DFT results

We ran DFT-r2SCAN on a Sb substitutional on vanadium in VWMoMn in F-43m (on 1 of 8 sublattice sites) (remark: doubtful: the cells may be in different spin or electronic states, so their differences needn't come from the stated change) and found that its lattice constant a is 6.167 Å, its mean distance from the doped site to its 8 nearest neighbours is 2.737 Å and its change in volume per atom is 6.438 %. We ran DFT-r2SCAN on a Mo substitutional on Al in CsCl-type RuAl (on 1 of 16 sublattice sites) and found that its lattice constant a is 2.990 Å, its mean distance from the doped site to its 8 nearest neighbours is 2.589 Å and its change in volume per atom is 0.746 %.